β-silicon nitride, vacancy–aluminum complex (VN–AlSi), N site with 3 Si ligands, mean bond length 1.73 Å, net spin moment 0 μB when the charge is +2 and 1 μB when it is +1 | r2SCAN + one-dimensional multiphonon theory with HSE06 coupling (remark: a lower electronic state was found; one charge is never the lowest (negative U); the carrier changes its orbital on the way; such values missed their lab check badly, and real capture can be far faster) | hole capture cross section by direct multiphonon emission at room temperature for the defect in charge state +1: 4e-24 cm²
α-aluminum oxide, vacancy–carbon complex (VO–CAl), net magnetization 2 μB (q = -1), 1 μB (q = -2) | HSE06 + one-dimensional multiphonon theory (remark: the same atoms are lower as another defect; it has rearranged away from the named sites; from an extrapolated curve; other routes probably dominate; such values missed their lab check badly, and real capture can be far faster) | hole capture cross section by direct multiphonon emission at room temperature for the defect in charge state -2: 9.6e-23 cm² | hole capture cross section by direct multiphonon emission at 150 K for the defect in charge state -2: 7.6e-23 cm² | hole capture cross section by direct multiphonon emission at 450 K for the defect in charge state -2: 3.6e-22 cm² | nonradiative hole capture coefficient at room temperature, direct multiphonon emission, for a centre initially in charge state -2: 7.6e-16 cm³/s | apparent activation energy Eσ for hole capture at charge -2, from the cross-section near 300 K: 0.05 eV
GaN (gallium(III) nitride), vacancy–iron complex (VN–FeGa), net magnetization 5 μB (q = +3), 4 μB (q = +2), metastable geometry for q = +3 | DD-r2SCAN + one-dimensional multiphonon theory with HSE06 coupling (remark: the repulsion is overstated; depends on where the coupling is taken; such values missed their lab check badly, and real capture can be far faster) | hole capture cross section by direct multiphonon emission at room temperature for the defect in charge state +2: 3.1e-20 cm²
GaAs (gallium(III) arsenide), molybdenum interstitial (Mo_{i}), net magnetization 1 μB (q = +1), 0 μB (q = 0) | r2SCAN + one-dimensional multiphonon theory with HSE06 coupling (remark: from an extrapolated curve; other routes probably dominate; such values missed their lab check badly, and real capture can be far faster) | hole capture cross section by direct multiphonon emission at room temperature for the defect in charge state 0: 2.2e-21 cm²
4H-SiC [P63mc], P on Si's site next to a vacancy of C, on the quasi-cubic site of C and the quasi-cubic site of Si, net spin 0 μB at charge +1 and 1 μB at charge 0, in a metastable form at charge +1 | r2SCAN + one-dimensional multiphonon theory with HSE06 coupling (remark: the carrier changes its orbital on the way; from an extrapolated curve; other routes probably dominate; such values missed their lab check badly, and real capture can be far faster) | electron capture cross section by direct multiphonon emission at room temperature for the defect in charge state +1: 8e-17 cm²
monoclinic hafnia, tin–carbon complex (SnHf–CO), O site with Hf coordination number 3 and average bond distance 2.08 Å, supercell moment 0 μB for charge +2, 1 μB for charge +1, metastable atomic arrangement for charge +2 | r2SCAN + one-dimensional multiphonon theory with HSE06 coupling (remark: a lower electronic state was found; one charge is never the lowest (negative U); from an extrapolated curve; other routes probably dominate; such values missed their lab check badly, and real capture can be far faster) | electron capture cross section by direct multiphonon emission at room temperature for the defect in charge state +2: 3.2e-19 cm²